Calculated properties

At the r²SCAN with HSE06 band edges level, Mo on the As site (Mo_{As}) in cadmium arsenate in #14 (crystallographic site 4e at (0.39, 0.09, 0.19), synthesis conditions most favoring the defect) shows an energy of formation for net charge +1 with the electron chemical potential at the VBM of -2.56 eV and an energy of formation for net charge 0 with the electron chemical potential at the VBM of 0.91 eV.
At the r²SCAN+rVV10 level, Sr₆IrCu in #12 shows an interlayer d-spacing of the bulk of 6.45 Å and a minimum interatomic separation between neighbouring layers of 4.38 Å.
According to r²SCAN, the vacancy-Zr pair (Vac_{O}–Zr_{Y}) in cubic yttria in #206 has a lowest calculated energy vs. the NN pair (charge +3, separation 4.97 Å) of -0.01 eV and a lowest calculated energy vs. the NN pair (charge +3, separation 5.23 Å) of 0.06 eV.
According to HSE06, TiGeO₄(100) in #119 (top layer TiGeO₄, then TiGeO₄, from the bulk band edges) has an ionization energy of 8.2 eV.
At the r²SCAN level, Y₂IrO₆(102̄) in #14 (top layer O, then O and Y) shows an isotropic surface stress f (tensile positive) of -0.3 N/m.
At the r²SCAN level, FeRh₂S₄(111) in #227 (top layer Fe, then 3 S) shows an E_vac − EF of 6.0 eV.
According to r²SCAN with HSE06 band edges, vanadium on the Sn site in LiNbO3-type magnesium metastannate has an unpaired electron count at charge +1 of 0.00, an unpaired electron count at charge 0 of 1 and an unpaired electron count at charge -1 of 2.
At the HSE06 level, a random solid solution of CuGa(S₀.₆₂₅Se₀.₃₇₅)₂ in #122 shows a calculated fundamental gap including spin–orbit effects of 1.79 eV and a calculated bowing parameter b of the energy gap of 0.16 eV.
At the r²SCAN+rVV10 level, ordered In₀.₅Ga₀.₅Bi(001) in #122 (top layer a half-occupied layer of Bi, then InGa) shows an outward displacement of the outermost Bi atoms relative to the slab centre of 0.09 Å.
At the r²SCAN with HSE06 band edges level, C on P's site in Mg2SnSiP4 in I-4 shows a PL FWHM (300 K, electron capture, initial charge 0) of 0.22 eV.
According to r²SCAN with HSE06 band edges, Al on the Si site (Al_{Si}) in Tb₃CuSiSe₇ in #173 (growth conditions giving the lowest defect formation energy) has a midgap formation energy of -0.14 eV.
At the r²SCAN with HSE06 band edges level, Li on Sr's site in SrMg2S3 in P-3m1 (in the growth that favours it most) shows a midgap formation energy of -0.72 eV.